We ran PBEsol + Kubo-Greenwood on arsenic atoms randomly occupying ruthenium lattice sites in Ru in P6₃/mmc (12.0 per 100 lattice sites, atoms at rest, averaged over directions) and found that its residual (zero-temperature) resistivity is 81.2 μΩ cm and its ratio of residual resistivity ρ_0 to defect content is 6.8 μΩ cm per % of sites.
We ran r2SCAN + Kubo-Greenwood on PBEsol geometries on randomly placed interstitial B atoms in Al3Sc in Pm-3m (5.8 per 100 lattice sites, atoms at rest, averaged over directions) (remark: not checked against measurements) and found that its residual (zero-temperature) resistivity is 49.3 μΩ cm and its ratio of residual resistivity ρ_0 to defect content is 8.5 μΩ cm per % of sites.